* H-terminated Ge(111) (one H per surface Ge atom), etch step (*Ge)GeCl3 → *GeCl + GeCl2(g) (GeCl2 leaving; once the site has reacted with 2 HCl), simulation cell of 1.25 nm²: rev-vdW-DF2//r2SCAN+rVV10 (remark: r2SCAN+rVV10 missed its lab check on desorption; may include the relief of strain in an etched pit) rxn energy (to sep. products) 0.78 eV
* Si-Si oxidation in Si(OH)3-Si(SiH3)2GeH3 (SiGe model cluster) by H2O2(aq), 3 extra explicit H2O, [etchant] = 1 M, multistep oxidation pathway: ωB97M-V/SMD//B3LYP-D4 (remark: this method missed its lab check) gas-phase electronic energy component of the Gibbs free energy of activation at 25 °C -32.3 kJ mol⁻¹, continuum solvation contribution to ΔG‡ at 25 °C 71.1 kJ mol⁻¹, zero-point correction to the Gibbs free energy barrier at 25 °C 7.5 kJ mol⁻¹, thermal enthalpy term in the activation free energy at 25 °C -5.6 kJ mol⁻¹, entropic contribution (−TΔS‡) to the Gibbs free energy of activation at 25 °C 64.2 kJ mol⁻¹
* otherwise unpassivated InN(10-10) surface, reaction NH3(g) + C2H5* → NH2* + C2H6(g) (exchange with a surface group; the molecule's H atom bonds to the surface group's C atom, and the rest of the molecule stays on the surface) at a surface In atom, next to an H-covered N atom, in-plane cell area 1.61 nm²: RPBE//r2SCAN+rVV10 (remark: not checked against measurements) pre-reaction adsorption energy, negative when bound -0.90 eV, reaction energy with both reactants and products at infinite separation -0.72 eV, energy of the adsorbed products relative to the separated reactants, before desorption 0.04 eV
* amorphous indium-gallium oxide (1:2 In:Ga), Ga atom (with a share of the trapped electrons; neighbours O at 1.85, 1.96 and 1.98 Å; nearest metal In at 2.73 Å; 2.54 Å from the defect) at interstitial H (charge -1; as a hydroxyl; nearest metals Ga at 2.4 Å, Ga at 2.5 Å, Ga at 2.5 Å, In at 2.9 Å and Ga at 3.2 Å): LAK on r2SCAN geometries (remark: such values missed their lab check; a learned potential made the glass; metals trap two of the electrons, and in HSE06 such forms are almost never as stable as charge +1) gallium-71 quadrupolar coupling C_Q 24.5 MHz, quadrupolar asymmetry 0.59
* AlAs (space group F-43m) doped with 6.8×10²⁰ cm⁻³ O occupying 3.12% of the As sublattice, neutral impurities periodically arranged on sites of 3m symmetry, undoped crystal's r2SCAN cell dimensions, no spin-orbit interaction: HSE06 on r2SCAN geometries (remark: not checked against measurements) proportion of the CBM wavefunction residing on O 0.4 %, CB edge exchange splitting (minority spin minus majority spin) 0.029 eV
* amorphous InGaZnO_x (In/Ga/Zn molar ratio 1/3/2), H atom (neighbours Ga at 1.57 Å (which has 3 O), Zn at 2.08 Å (4 O); nearest O at 2.53 and 2.82 Å) at an O vacancy holding one H (charge +1; as H on metal; the missing O was bonded to 2 Ga and 1 Zn; nearest metals Ga at 1.8 Å, Zn at 2.0 Å, Ga at 2.8 Å, Zn at 3.3 Å and Ga at 3.5 Å): HSE06 on r2SCAN geometries (remark: such values missed their lab check, which had only other elements; a learned potential made the glass; includes a lasting rearrangement of the glass) ²H QCC (C_Q) 0.081 MHz, quadrupolar asymmetry 0.15
* Ir(111)/wz-Al0.86Sc0.14N(0001)/Ir(111) heterostructure under short-circuit conditions, N = 8 cation planes, ordered zigzag-chain alloy, fcc Ir electrodes strained to the film, atomically sharp single-domain model, at the interface P is directed toward: r2SCAN+rVV10 (remark: not checked against measurements) interlayer spacing between the last cation layer of the film and the first electrode layer 2.40 angstrom, intralayer buckling of the electrode's 1st layer 0.20 angstrom, total Bader charge in the interface-side half of the electrode slab -5.93 e/nm², average Bader charge of the film's outermost N atoms -2.28 e, maximum protrusion of film nitrogen beyond the film's outermost cations -0.26 angstrom
* reaction Ru(chd)(CO)3* → Ru(cyclo[CH2CHCHCHCHCH])(CO)3* + H* on Ru(10-15), chd: 1,3-cyclohexadiene: harmonic transition-state theory on rev-vdW-DF2 (remark: this method missed its lab check on barriers; an adsorbate's ring lies on the surface, and has nearly left its metal; the barrier may be far too high, as the path may not begin at the reactant's lowest pose; it probably has a faster way to split) base-10 logarithm of the per-site reverse rate constant in s⁻¹ at 300 °C and unit coverages -5.6
* second intermediate in the aqueous oxidation of the Si-Si bond of Si(SiH3)3-SiH3 (a cluster model of silicon) by H2O2 with HF, 3 further explicit waters, etchant at 1 mol/L, its parts already together, multistep oxidation; at this point: with the bond broken and nothing in its place: B3LYP-D4/C-PCM Si–Si(leaving group) distance 3.364 angstrom
* Co (space group P63/mmc), step along [-12-10] (that of faces tilted towards (0001)) on the (10-11) surface, unreconstructed, terrace ending in a close pair of planes, one layer high, from the vicinal (10-12) surface with terraces 5.5 Å wide, second lowest-energy edge termination in PBEsol, whose least coordinated atom is Co with 7 neighbours: r2SCAN+rVV10 on rescaled PBEsol geometries (remark: such dipoles came out smaller than the few measured ones) step dipole per period along the edge (positive values lower the work function) 0.090 D
* surface reaction CH3CH(CH3)OH(ads) → CH3C(CH3)OH(ads) + H(ads) on Cp-covered Mo(110) (2.3 Cp nm⁻²), in-plane cell area 1.75 nm²: optB88-vdW//rev-vdW-DF2 (remark: the same calculation in rev-vdW-DF2 missed its lab check on clean surfaces' barriers) transition-state energy relative to the adsorbed reactant 0.99 eV
* amorphous indium-zinc oxide (1:3 In:Zn), O atom (bonded to 1 In and 3 Zn; 3.60 Å from the defect) at an O vacancy holding one H (charge -1; as H on metal; the missing O was bonded to 1 In and 3 Zn; nearest metals In at 1.7 Å, Zn at 1.9 Å, Zn at 2.0 Å, Zn at 2.2 Å and Zn at 3.1 Å): LAK on r2SCAN geometries (remark: such values missed their lab check; a learned potential made the glass; it may ionize in a larger cell; metals trap two of the electrons, and in HSE06 such forms are almost never as stable as charge +1) ¹⁷O quadrupole coupling C_Q (eQV_zz/h) 4.23 MHz
* α-cristobalite SiO2(101) surface with 4.9 single silanol groups/nm², reaction O-Al(NMe2)2* + NH3 → O-Al(NH2)(NMe2)* + HNMe2 (co-reactant's ligand exchange; following O-H* + Al(NMe2)3 → O-Al(NMe2)2* + HNMe2; the grafted Al is bonded to one O and one OH of the surface), in-plane supercell area of 1.63 nm²: r2SCAN+rVV10 (remark: the saddle covers only a later part of the step) change in outward dipole moment per cell from the initial surface to the transition state 0.58 e Å
* Al at the coincidence interface of Ir(111) with Ti(0001), most stable site, one solute atom per 1.02 nm², matched at 16:13 surface cells, rotated by 13.9°, Ti strained by 2.7% and 2.7%: r²SCAN (remark: an idealized interface, with no sites tried inside the Ti; the interface's composition is only metastable; a lower structure may exist) d_min(Al-Ir) at the Al solute 2.70 angstrom, Q_Bader(Al solute) 2.26 e, μ_Hirshfeld(Al solute) 0.00 μB, atomic volume of the Al solute (Voronoi) 14.4 Å^3
* γ-InSe (R3m) with Br on 3.12% of the Se sites (5.3×10²⁰ cm⁻³), bulk layered crystal, periodic array of neutral dopants, site beside 3 In (in its layer's upper half, along z), at the undoped r2SCAN+rVV10 lattice, a competing form, site symmetry m: r2SCAN+rVV10 (remark: not checked against measurements) energy above the most stable configuration (3m site symmetry) 0.02 eV, mean Br nearest-neighbour bond length 2.958 angstrom, length of the shortest bond to bromine 2.727 angstrom, max. Br NN distance 3.420 angstrom, displacement of the Br atom from its ideal lattice site 0.21 angstrom, total magnetization per dopant atom 1 μB
* Si2Cl6* → 2 SiCl3* on Si-terminated NbSi2(10-12) with 13.7 nm⁻² of preadsorbed F, in-plane cell area 1.53 nm²: optB88-vdW//rev-vdW-DF2 (remark: the same calculation in rev-vdW-DF2 missed its lab check on clean surfaces' barriers; the surface itself rearranges; the barrier may be too high, as the path starts above the reactants' lowest state; the layer rearranges into a higher form than its reference, and a lower one may exist; may include a further rebuilding of the surface; no saddle, and the path may rise further) top of the proposed energy profile, referenced to the adsorbed reactant 3.28 eV
* interstitial Mg in a-SiCN:H with 21 at.% H, averaged over the lowest-energy site in each cell: r2SCAN+rVV10 on r2SCAN geometries (remark: not checked against measurements; the glass is a bond-switching model; the guest binds to a flaw of the glass in some cells; a charge between them is left out, as it didn't stay on the guest) ε(2+/0) − Ev 1.06 eV
* WCl5 adsorbed on bare Ti(0001), coverage 0.84 per nm², intact: r2SCAN+rVV10 (remark: the slab's magnetism is unchecked; the slab's magnetism is probably much exaggerated; at best metastable, as a reacted form is lower in r2SCAN+rVV10) shortest W_ads–Ti_surf bond distance 2.54 angstrom, shortest Cl_ads–Ti_surf bond distance 2.45 angstrom, largest change in d(W–Cl) from the free to the adsorbed molecule 0.350 angstrom
* Rh(EtCp)(cod) adsorbed on Rh(100), cod: 1,5-cyclooctadiene: RPBE//rev-vdW-DF2 (remark: the same calculation in rev-vdW-DF2 missed its lab check; an adsorbed state has a lower form, perhaps behind a barrier) ΔE_ads (negative for stable adsorption) 0.12 eV, formation energy relative to Rh(s), CH4(g) and H2(g) 17.48 eV
* fluorinated monoclinic HfO2(-111), with 18.3 F per nm², O atom (bonded to C and Si; one of 2 alike) of intact adsorbed Si(OEt)4, coverage 0.76 per nm²: r2SCAN+rVV10 (remark: the surface is metastable, as it has a lower form; a bond of the surface opens) r(O-C) 1.46 angstrom, r(O-Si) 1.59 angstrom, height h above the top non-H atom of the adsorbate-free slab 3.1 angstrom
* the gas-phase abstraction TaF5 + GeH3 → TaF4 + GeH3F: PW6B95-D3(BJ)//ωB97X-D3(BJ) (remark: the same calculation in ωB97M-V missed its lab check on transition metals' reaction enthalpies; strong spin-orbit coupling is left out) ΔH_rxn at 298 K 44.0 kJ mol⁻¹
* adsorbate cyclo[C(CH2CH3)(Si)CHCHCHCH] on a CoSi2(110) slab with Co and Si both in the terminating layer: rev-vdW-DF2 net QTAIM charge on the adsorbate 0.18 e, Δφ on adsorption at 1.21 nm² per adsorbate -0.72 eV, largest harmonic frequency of the adsorbed species 3134 1/cm
* Ta at the Σ7 (321)[-111] symmetric tilt grain boundary in fcc Cu, substituting for Cu 1.1 Å from the boundary plane, one solute atom per 0.96 nm²: r²SCAN (remark: this method missed its lab check) dopant or impurity segregation energy, bulk Cu substitutional site as zero (negative if trapped) -0.38 eV
* α-AlF3(01-12) at its fivefold site, ligand transfer F* + TiCl4 → Cl* + TiFCl3, which hands Cl to a top Al atom (originally bonded to 5 F; already with 1 Cl in place of as many F), 1.92 nm² cell: r2SCAN+rVV10 (remark: not checked against measurements; other bonds change too; the ligand ends on another atom) energy of the separated products relative to the separated reactants 0.13 eV
* Pt(111)/wz-AlN(0001)/Pt(111) heterostructure under short-circuit conditions, 8 cation planes thick, fcc Pt strained to fit the film, abrupt single-domain model, with 1 N removed and 1 O added for each outermost cation at its top interface, polarized away from the top interface, planes counted from the interface that the polarization points away from: r2SCAN+rVV10 (remark: not checked against measurements; an electrode reconstructed) cation ⟨q_Bader⟩ in cation layer 7 2.40 e, cation ⟨q_Bader⟩ in cation layer 8 2.35 e
* reaction of F⁻ with the Si(SiH3)3–Br cluster model of halogen-etched Si that breaks the Si–Br bond in water, no extra explicit H2O, [etchant] = 1 M, direct route, no adduct: ωB97M-V/SMD//B3LYP-D4 (remark: this method missed its lab check; the change with temperature is unreliable; rough, as its top isn't a saddle; with so few waters the barrier may be far off) maximum Gibbs energy rise from the reactants or any minimum to a later transition state at 80 °C 23.8 kJ mol⁻¹, per-bond log10 TST rate (rate in s⁻¹) for 1 M etchant at T = 80 °C 9.3
* Si2Cl6 adsorbed on bare Si0.5Ge0.5(100), with buckled dimers (p(2×2)), coverage 0.82 per nm², intact: r2SCAN+rVV10 (remark: one random arrangement of the alloy; at best metastable, as a reacted form is lower in r2SCAN+rVV10) shortest Si_ads–Ge_surf bond distance 2.42 angstrom, shortest Cl_ads–Si_surf bond distance 2.26 angstrom, largest change in d(Si–Cl) from the free to the adsorbed molecule 0.305 angstrom, largest-magnitude change in Si-Si bond length on adsorption (signed) 0.146 angstrom
* the aqueous cleavage of the Mo-O bond of MoO2(OH)-OMoO2OH (a cluster model of MoO3) by acetic acid, 3 further explicit waters, etchant at 1 mol/L, a path on which the metal first binds the new group: ωB97M-V/C-PCM//B3LYP-D4 (remark: this method missed its lab check; includes the metal's uptake of water; the metal may hold too few waters; forms with a further bridge, which can be much lower, were left out) third-intermediate free energy relative to infinitely separated reactants (non-water ligand added to the metal, bond still intact, T = 25 °C) -14.5 kJ mol⁻¹, ΔGPC relative to isolated reactants (T = 25 °C) 2.4 kJ mol⁻¹
* reaction Mo((CH3)3CN)2(N(CH3)2)2* → Mo((CH3)3CN)2(CH3NCH2)(N(CH3)2)* + H* on Si-terminated tetragonal MoSi2(112) precovered with 4.8 CH3 per nm², in-plane cell area 1.65 nm²: optB88-vdW//rev-vdW-DF2 (remark: the same calculation in rev-vdW-DF2 missed its lab check on clean surfaces' barriers; the barrier may be too high, as the path starts above the reactants' lowest state; the surface itself rearranges; the layer rearranges into a higher form than its reference, and a lower one may exist; it binds differently on the clean surface) coverage-induced shift of the transition-state energy from its clean-surface value, both relative to the gas phase 2.79 eV
* Pca2₁ HfO2 with La on 3.12% and V on 3.12% of the cation sites, relaxed lattice parameters and positions (zero stress), one Hf30LaVO64 SQS, no configurational averaging: HSE06 mean static dielectric constant at fixed strain 24.0, static dielectric constant for E ∥ a (long axis), clamped cell 20.0, κ along b (static, fixed strain) 26.8, static dielectric constant along the polar c axis at fixed strain 25.3
* the reaction Ni(tmeda)Cl2* + O* → Ni(CH3N(CH3)CH2CHN(CH3)CH3)Cl2* + OH* on Ni(111), tmeda: tetramethylethylenediamine: harmonic transition-state theory on r2SCAN+rVV10//rev-vdW-DF2 (remark: the same calculation in rev-vdW-DF2 missed its lab check on barriers; the barrier may be far too high, as the path may not begin at the reactant's lowest pose; only an estimate, as no saddle converged) log10 of the forward rate constant in site⁻¹ s⁻¹ at 200 °C and unit coverages -6.9, log10 of the forward rate constant in site⁻¹ s⁻¹ at 300 °C and unit coverages -3.5, log10 of the forward rate constant in site⁻¹ s⁻¹ at 400 °C and unit coverages -1.1, base-10 logarithm of the per-site reverse rate constant in s⁻¹ at 300 °C and unit coverages -9.2
* surface obtained from bare monoclinic WO3(001) by removing 2.8 O per nm² and filling the vacated sites with S, reaction O(surface) + 1/2 S2(g) → S(surface) + 1/2 O2(g), surface area of 1.08 nm² per cell: rev-vdW-DF2//r2SCAN+rVV10 (remark: not checked against measurements) average ΔE of reaction over the coverage range from zero to the present coverage 1.74 eV